r²SCAN predicts that an In atom (bonded to 6 O; 3.94 Å from the defect) at an O vacancy (charge 0; the missing O was bonded to 3 In; nearest metals In at 1.8 Å, In at 1.9 Å, In at 2.3 Å, Ga at 3.2 Å and Zn at 3.6 Å) in low-density amorphous InGaZnO4 (4.75 g/cm³) (remark: such values missed their lab check, which had only other elements; a learned potential made the glass) has a ¹¹⁵In quadrupolar coupling constant C_Q of 247 MHz and an asymmetry parameter of the nuclear quadrupole interaction of 0.88.
PBEsol + Landauer transport predicts that Ti at the Σ13 (510)[001] symmetric tilt grain boundary in fcc Cu (substituting for Cu, 1.02 solute atoms per nm²) (remark: the same calculation in r2SCAN missed its lab check on pure metals' clean boundaries; what a magnetic solute adds depends strongly on the functional; the functionals differ on the solute's moment; may not be converged; its magnetic state is unsure) has a solute-induced increase in specific grain boundary resistance of 0.135 fΩ m², an area-normalized resistance of 0.246 fΩ m², a mean electron reflection probability of 21.8 % and a G/A (Landauer) of 0.8854 ×10¹⁵ S/m².
detailed balance with unit sticking on RPBE//rev-vdW-DF2 gives CH3CCH adsorbed on CsCl-type RuSi(110) with Ru/Si termination (remark: the same calculation in rev-vdW-DF2 missed its lab check on binding energies) a log₁₀ of the desorption rate coefficient in s⁻¹ at 200 °C of 9.3, a log₁₀ of the desorption rate coefficient in s⁻¹ at 300 °C of 10.8 and a log₁₀ of the desorption rate coefficient in s⁻¹ at 400 °C of 11.7.
rev-vdW-DF2 predicts that CH3I adsorbed on the Mo/N-terminated (001) surface of β-Mo2N has a minimum adsorbate–surface I–Mo distance of 2.88 Å, a C-H bond length of the adsorbed species of 1.09 Å and a C-I bond length of the adsorbed species of 2.30 Å.